DFT results

With GGA-PBE, we obtain for 51R-carborundum a computed smallest direct gap of 3.152 eV. Experimentally, SiC (cubic, F-43m) has a smallest direct gap of 6.0 eV (300 K).

With r²SCAN, we obtain for Hf2ZrTiO8 in Cmmm a computed smallest direct gap of 3.034 eV.

Calculations on KYSn2O6 in P4/mmm with PW91 yield a computed smallest direct gap of 2.285 eV.

With GW (G₀W₀@LDA), we obtain for CdZn2Se3 in P3m1 a computed smallest direct gap of 1.544 eV.

With HSE06@PBE, we obtain for Hf3ZrSe8 in P2/m (+1.5% biaxial strain in the (100) plane) a computed smallest direct gap of 1.177 eV.

With HSE06@PBE, we obtain for Ge2ZnO3 in P4mm a computed smallest direct gap of 2.276 eV.

With LDA, we obtain for Sr2ZrPbO6 in P4/mmm a computed smallest direct gap of 0.797 eV.

With GW (G₀W₀@LDA), we obtain for AlTaO4 in Cmmm a computed smallest direct gap of 3.735 eV.